First-principles data

RPBE on rescaled rev-vdW-DF2 geometries gives interstitial O in the subsurface region of the Ru/Si-terminated CsCl-type RuSi(110) surface (weakest-bound O at 9.6 atoms/nm² (7/cell), most stable subsurface site at depth ≤ 2.15 Å, others still adsorbed) (remark: the same calculation in rev-vdW-DF2 missed its lab check on pure metals; the layer reconstructs the surface, and other reconstructions may be lower; a whole plane shifted sideways, so it may depend on the slab's size; metastable, as a structure with another adatom moved lies lower; reference state: metastable, as a structure with another adatom moved lies lower) an E − E(O on surface) of 0.91 eV.
r2SCAN+rVV10 predicts that Sc-substituted polar orthorhombic HfO2 with Sc on 6.25% of cation sites and 1.56% of the O sites vacant to compensate it (Hf30Sc2O63 SQS (one configuration), (001) film strained biaxially by -1%, collective polarization reversal, anions crossing the cation planes, Pbcm-mediated) (remark: this method missed its lab check; real films switch at far lower fields) has an Ec (intrinsic, max. path slope, forward) of 19.8 MV/cm and an intrinsic coercive field from max. dE/dP along the path, backward switching of 20.2 MV/cm.